SrCaAuAl (space group Amm2), constrained to the SrCaAuZn lattice by DFT-r2SCAN → resistivity ρ at 300 K 33.8 μΩ·cm
MoIr2Ga (space group P4/mmm) by DFT-r2SCAN → in-plane ρ_0 × λ (⊥ c) 12.09 10⁻¹⁶ Ω m², c-axis resistivity–mean free path product 12.62 10⁻¹⁶ Ω m²